## Pb2MgMn2Se3Br4 (C2/m)
r²SCAN+U+rVV10 results
shear modulus: 20 GPa
Young's modulus: 51 GPa